Within r2SCAN meta-GGA, an O atom (bonded to 1 In, 1 Ga and 2 Zn; 3.61 Å from the defect) at an O vacancy holding one H (charge -1; as H on metal; the missing O was bonded to 1 In, 1 Ga and 2 Zn; nearest metals Ga at 1.9 Å, Zn at 2.4 Å, Zn at 2.5 Å, In at 2.9 Å and Ga at 3.4 Å) in a-InGaZnO₄ obtained at a quenching rate of 270 K ps⁻¹ (remark: not checked against measurements; a learned potential made the glass; it may ionize in a larger cell; metals trap two of the electrons, and in HSE06 such forms are almost never as stable as charge +1; without the cell's charged background, about 0.2 eV higher per unit of positive charge; with the core hole its sign may differ) is found to have an O 1s binding energy shift in the initial-state approximation, relative to the O mean in the pristine film of 0.35 eV and an initial-state O 1s core-level shift (CLS) from the same atom's binding energy in the pristine structure of 0.08 eV.